Compound  Symmetry  System  Method  Interatomic distance of the most elongated Si-Sn neighbor pair at 17.5% applied shear strain [angstrom]  Interatomic distance of the most elongated Si-Sn neighbor pair at 21% applied shear strain [angstrom]  Interatomic distance of the most elongated Si-Sn neighbor pair at 24.5% applied shear strain [angstrom]  Interatomic distance of the most elongated Si-Sn neighbor pair at 28% applied shear strain [angstrom]  Interatomic distance of the most elongated Si-Sn neighbor pair at 31.5% applied shear strain [angstrom]  Interatomic distance of the most elongated Si-Sn neighbor pair at 35% applied shear strain [angstrom]
Si  Fd-3m  ordered alloy with Sn on 1 of 8 Si sites, neutral Si7Sn cell of symmetry P-43m, in shear on (111) along [11-2], other stresses relaxed  DFT (r2SCAN)  2.556  2.568  2.580  2.593  2.606  2.621